Crystal & Space group & Functional & Calculated energy gap [eV] \\
\hline
RuOs3Ti2Si2 & Pn-3m, #224 & HSE06 & 0.75 \\